[r²SCAN+rVV10] Cu2InGaTe2Se2 [C2, No. 5], (1 2 0) facet: specific surface energy = 0.52 J/m^2
[r²SCAN] Bi3InS6 [P2_1/m, No. 11], (3 0 -1) facet (remark: may be polar): specific surface energy = 0.26 J/m^2
[band alignment in G0W0 (on r²SCAN's bands)] monoclinic Y2O3 [C2/m, No. 12], (0 1 0) facet: G0W0 ionization potential = 6.23 eV, G0W0 electron affinity = -0.03 eV; vs experiment: Y2O3 (Ia-3): electron affinity 1.84 eV
[r²SCAN] CuPtPSe2 [Cmc21]: net spin moment = 0.00 Bohr magnetons per atom